First-principles data

Compound, Symmetry, Case, Theory, Refractive index n at 589 nm from the HSE06 band structure, "Birefringence Δn (λ = 589 nm, HSE06 bands)"
zircon-type ZrSiO4, -, wavelength: 589, HSE, 1.89, 0.058
BiInTe, Pnma, wavelength: 589, HSE, 4.63, 0.893